{"compound": "CoNi2In", "space_group": "P4/mmm", "method": "r2SCAN", "remark": "doubtful", "B_0 [GPa]": 157}
{"compound": "ordered Hf0.5Zr0.5In3", "space_group": "P4/mmm", "method": "vdW-DF-cx", "DOS within ~0.4 eV of E_F [states/eV per atom]": 0.322}